We ran PBEsol+D3(BJ) on half-Heusler MgCuSb (F-43m, no. 216) (+3% biaxial strain in the (001) plane, other dimensions held) (remark: doubtful) and found that its half-trace of the in-plane stress tensor (compression negative) is 5.146 GPa.